Computed values

With MACE-MPA-0 (machine-learned potential), we obtain for Ba1 Fe1 O6 Rh1 in P312, No. 149 a Voigt–Reuss–Hill shear modulus of 26.55 GPa, a VRH Young's modulus of 70.37 GPa, an elastic constant C11 of 120.4 GPa, an elastic constant C12 of 52.70 GPa, an elastic constant C13 of 40.21 GPa and an elastic constant C33 of 101.4 GPa.
Calculations on Al2 Ba1 O8 V2 in P-3, No. 147 with SevenNet-l3i5 (machine-learned potential) yield a Voigt–Reuss–Hill shear modulus of 22.39 GPa, a VRH Young's modulus of 60.80 GPa, an elastic constant C11 of 109.7 GPa, an elastic constant C12 of 62.84 GPa, an elastic constant C13 of 50.57 GPa and an elastic constant C33 of 97.23 GPa.
With PET-MAD-S 1.6 (machine-learned potential), we obtain for Ca1 La3 Pt2 Si2 in P-1, No. 2 a Voigt–Reuss–Hill shear modulus of 17.21 GPa, a VRH Young's modulus of 47.10 GPa, a highest phonon frequency at q = 0 for the cell used in the calculation of 256.9 cm⁻¹, a ΔE relative to the Pm configuration of 4.038 meV/atom, a Poisson's ratio (Voigt–Reuss–Hill average) of 0.368 and a polycrystalline longitudinal elastic wave velocity vl of 3.337 km/s.
With MACE-MPA-0 (machine-learned potential), we obtain for Au3 Cu1 in Pmmn, No. 59 a Voigt–Reuss–Hill shear modulus of 22.18 GPa, a VRH Young's modulus of 63.14 GPa, a Poisson's ratio (Voigt–Reuss–Hill average) of 0.423, a polycrystalline longitudinal elastic wave velocity vl of 3.211 km/s, a transverse acoustic velocity vT in polycrystalline form of 1.170 km/s and a Debye temperature from elastic constants of 154.6 K.
With EAM (force field), we obtain for Ag9 Cu1 in P4/m, No. 83 a Voigt–Reuss–Hill shear modulus of 33.14 GPa, a VRH Young's modulus of 90.40 GPa, an elastic constant C11 of 145.8 GPa, an elastic constant C12 of 86.49 GPa, an elastic constant C13 of 99.63 GPa and an elastic constant C33 of 133.7 GPa.
With SevenNet-0 (machine-learned potential), we obtain for Ba1 Bi1 La1 O6 Zr1 in R3, No. 146 a Voigt–Reuss–Hill shear modulus of 27.19 GPa, a VRH Young's modulus of 72.54 GPa, an elastic constant C11 of 139.6 GPa, an elastic constant C12 of 82.40 GPa, an elastic constant C13 of 41.58 GPa and an elastic constant C33 of 85.26 GPa.
With MACE-MPA-0 (machine-learned potential), we obtain for K2HfTaO6 in P4/mmm a Voigt–Reuss–Hill shear modulus of 81.88 GPa, a VRH Young's modulus of 207.5 GPa, an elastic constant C11 of 250.5 GPa, an elastic constant C12 of 120.5 GPa, an elastic constant C13 of 73.77 GPa and an elastic constant C33 of 300.7 GPa.
With SevenNet-l3i5 (machine-learned potential), we obtain for Mn1 O6 S1 Sr1 in P312, No. 149 a Voigt–Reuss–Hill shear modulus of 46.43 GPa, a VRH Young's modulus of 120.6 GPa, an elastic constant C11 of 211.9 GPa, an elastic constant C12 of 89.41 GPa, an elastic constant C13 of 51.68 GPa and an elastic constant C33 of 131.1 GPa.
With MACE-MPA-0 (machine-learned potential), we obtain for AgCl (silver monochloride) in R3m, No. 160 a Voigt–Reuss–Hill shear modulus of 2.62 GPa, a VRH Young's modulus of 7.65 GPa, an elastic constant C11 of 35.48 GPa, an elastic constant C12 of 30.20 GPa, an elastic constant C13 of 27.97 GPa and an elastic constant C33 of 38.10 GPa. Measurements on AgCl (Fm-3m) find a Young's modulus of 19.99 GPa (single crystal). Measurements on AgCl (rocksalt, Fm-3m) find a shear modulus of 8.1 GPa.
With PET-OMat-S (machine-learned potential), we obtain for Al5 Ir1 Ti4 in P4/mmm, No. 123 a Voigt–Reuss–Hill shear modulus of 69.95 GPa, a VRH Young's modulus of 176.0 GPa, an elastic constant C11 of 218.7 GPa, an elastic constant C12 of 57.23 GPa, an elastic constant C13 of 97.25 GPa and an elastic constant C33 of 153.5 GPa.
With GFN1-xTB (tight binding), we obtain for Ga4P3N in Pm-3m a Voigt–Reuss–Hill shear modulus of 41.31 GPa, a VRH Young's modulus of 106.7 GPa, an elastic constant C11 of 165.2 GPa, an elastic constant C12 of 45.25 GPa, an elastic constant C44 of 32.05 GPa and a Poisson's ratio (Voigt–Reuss–Hill average) of 0.291.
With DFT (PBEsol), we obtain for Cu4 Sn1 Sr1 in F-43m, No. 216 a Voigt–Reuss–Hill shear modulus of 38.71 GPa, a VRH Young's modulus of 101.8 GPa, an elastic constant C11 of 128.8 GPa, an elastic constant C12 of 72.88 GPa, an elastic constant C44 of 48.14 GPa and a Poisson's ratio (Voigt–Reuss–Hill average) of 0.315.
With MACE-MPA-0 (machine-learned potential), we obtain for Ba4AsO6 in R-3c a Voigt–Reuss–Hill shear modulus of 34.09 GPa, a VRH Young's modulus of 86.69 GPa, an elastic constant C11 of 103.6 GPa, an elastic constant C12 of 43.05 GPa, an elastic constant C13 of 30.32 GPa and an elastic constant C33 of 160.2 GPa.
With PET-OMat-S (machine-learned potential), we obtain for Ga1 Ni1 Pt1 Rh1 in F-43m, No. 216 a Voigt–Reuss–Hill shear modulus of 34.37 GPa, a VRH Young's modulus of 97.40 GPa, an elastic constant C11 of 197.1 GPa, an elastic constant C12 of 194.9 GPa, an elastic constant C44 of 109.4 GPa and a Poisson's ratio (Voigt–Reuss–Hill average) of 0.417.
With PET-OMat-S (machine-learned potential), we obtain for Hf2TiCr3C2 in P3m1 a Voigt–Reuss–Hill shear modulus of 17.14 GPa, a VRH Young's modulus of 49.52 GPa, an elastic constant C11 of 205.2 GPa, an elastic constant C12 of 170.8 GPa, an elastic constant C13 of 86.34 GPa and an elastic constant C33 of 240.6 GPa.
With MACE-MPA-0 (machine-learned potential), we obtain for Cd1 Ga2 Hf1 in P4/mmm, No. 123 a Voigt–Reuss–Hill shear modulus of 44.87 GPa, a VRH Young's modulus of 116.4 GPa, an elastic constant C11 of 133.1 GPa, an elastic constant C12 of 70.31 GPa, an elastic constant C13 of 75.78 GPa and an elastic constant C33 of 152.4 GPa.
Calculations on Ag1 Hf1 Si2 in P4/nmm, No. 129 with PET-OMat-S (machine-learned potential) yield a Voigt–Reuss–Hill shear modulus of 61.23 GPa, a VRH Young's modulus of 157.2 GPa, an elastic constant C11 of 193.6 GPa, an elastic constant C12 of 129.3 GPa, an elastic constant C13 of 78.79 GPa and an elastic constant C33 of 153.1 GPa.
Calculations on Cl1 Cs2 I3 Sr1 in Immm, No. 71 (at the lattice parameters of Cs2CaClI3) with r2SCAN meta-GGA yield a Voigt–Reuss–Hill shear modulus of 5.20 GPa, a VRH Young's modulus of 14.33 GPa, a Poisson's ratio (Voigt–Reuss–Hill average) of 0.378, a polycrystalline longitudinal elastic wave velocity vl of 2.606 km/s and a transverse acoustic velocity vT in polycrystalline form of 1.153 km/s.
Calculations on Pb1 Sn1 Te2 in P4/mmm, No. 123 with DFT (PBEsol) yield a Voigt–Reuss–Hill shear modulus of 28.67 GPa, a VRH Young's modulus of 71.21 GPa, an elastic constant C11 of 82.88 GPa, an elastic constant C12 of 51.58 GPa, an elastic constant C13 of 3.31 GPa and an elastic constant C33 of 132.1 GPa.
With SevenNet-l3i5 (machine-learned potential), we obtain for Fe3 Mn8 Nb1 in P3m1, No. 156 a Voigt–Reuss–Hill shear modulus of 85.73 GPa, a VRH Young's modulus of 229.7 GPa, an elastic constant C11 of 381.2 GPa, an elastic constant C12 of 201.9 GPa, an elastic constant C13 of 160.1 GPa and an elastic constant C33 of 349.3 GPa.
Calculations on N8 Pb3 Si3 in P-6, No. 174 (at the lattice parameters of Ge3Si3N8) with PET-OMAD-S (machine-learned potential) yield a Voigt–Reuss–Hill shear modulus of 34.07 GPa, a VRH Young's modulus of 97.48 GPa, an elastic constant C11 of 348.3 GPa, an elastic constant C12 of 203.2 GPa, an elastic constant C13 of 140.1 GPa and an elastic constant C33 of 450.8 GPa.
With PET-OMAD-S (machine-learned potential), we obtain for Al3 B1 Ga1 N5 in R3m, No. 160 a Voigt–Reuss–Hill shear modulus of 96.39 GPa, a VRH Young's modulus of 250.7 GPa, an elastic constant C11 of 326.5 GPa, an elastic constant C12 of 182.8 GPa, an elastic constant C13 of 93.35 GPa and an elastic constant C33 of 494.9 GPa.
Calculations on Al3 As3 Ga4 Sb4 in Imm2, No. 44 with DFT (PBEsol) yield a Voigt–Reuss–Hill shear modulus of 33.58 GPa, a VRH Young's modulus of 84.57 GPa, a Poisson's ratio (Voigt–Reuss–Hill average) of 0.259, a theoretical Vickers hardness (Hv, empirical model) of 5.070 GPa and a polycrystalline longitudinal elastic wave velocity vl of 4.614 km/s.
With MACE-MPA-0 (machine-learned potential), we obtain for Ru2Nb2C3 in C2/m a Voigt–Reuss–Hill shear modulus of 104.3 GPa, a VRH Young's modulus of 269.2 GPa, a Poisson's ratio (Voigt–Reuss–Hill average) of 0.291, a polycrystalline longitudinal elastic wave velocity vl of 6.442 km/s, a transverse acoustic velocity vT in polycrystalline form of 3.499 km/s and a Debye temperature from elastic constants of 510.4 K.